Computed values

Calculations on substitutional lead on the indium site (PbIn) in Sr$_5$InGe$_2$ (strontium indium germanide) (Fmmm) (1 in 4) with HSE06 yield a ΔE$_{sub}$ of -0.92 eV.
With PBEsol, we obtain for CaIn6Sn (P4/mmm) (remark: doubtful) an electronic DOS in a window of about ±0.4 eV centered on the Fermi energy of 0.427 states/eV per atom.
With HSE06, we obtain for intermetallic HfVGa (P4/nmm) an electronic DOS in a window of about ±0.2 eV centered on the Fermi energy of 0.623 states/eV per atom.
Calculations on CoSc$_2$SiGe(010) (C2/m) (3.9 Å film) with GAM yield a workfunction of 3.67 eV.
With mBEEF, we obtain for Ti3NbN4 (Pm-3m) an electronic DOS in a window of about ±0.4 eV centered on the Fermi energy of 0.441 states/eV per atom.
With LDA, we obtain for Mn substituting for Si in Ge2Si (P31m) (1 in 12) (remark: doubtful: the moment doesn't fit the electron count, so bands are partly filled on this k-mesh) a total magnetization of the cell of 3.124 Bohr magnetons and a maximum local spin moment of 3.120 Bohr magnetons.
With HSE12, we obtain for Al$_2$In$_{13}$Ga$_9$Se$_{24}$ (aluminum indium gallium selenide) (P31m) (middle pair) a computed largest gap near E$_F$ of 1.581 eV and a computed highest occupied to lowest unoccupied eigenvalue gap of 1.581 eV.
With PBEsol, we obtain for intermetallic Co$_4$PdNi(11$\bar{2}$0) (P$\bar{6}$m2) (3.8 Å film) a workfunction of 4.66 eV.